Computed values

Formula & Space group & System & Theory & Result \\
\hline
Hf1 Mo1 S2 Te2 & P3m1, no. 156 & biaxial ε$_{∥}$ = +0.8%, (0001) plane & LDA & density of states within about 0.2 eV of the Fermi level 0.400 states/eV per atom \\
TaMo & Cmmm & - & PBE & density of states within about 0.2 eV of the Fermi level 0.719 states/eV per atom; mean Fermi velocity 6.545 10⁵ m/s \\
Cu4 La1 Ni1 & Cmmm, no. 65 & biaxial ε$_{∥}$ = -3%, (001) plane & RPBE & density of states within about 0.2 eV of the Fermi level 0.542 states/eV per atom \\
W5Co3Pt2 & P4/mmm & +4.5% shear strain between [001] and [100] & revPBE & density of states within about 0.2 eV of the Fermi level 0.670 states/eV per atom \\